We ran SevenNet-l3i5 (machine-learned potential) on rhombohedral AlGa$_{2}$ScO$_{6}$ in R3 (remark: without LO-TO splitting) and found that its highest Γ-point phonon frequency is 661 1/cm.
When a freestanding sheet of tantalum disulphide (TaS$_{2}$) (+1% in-plane biaxial strain) is calculated with CHGNet 0.3.0 (machine-learned potential) (remark: without LO-TO splitting), the highest Γ-point phonon frequency is 330 1/cm.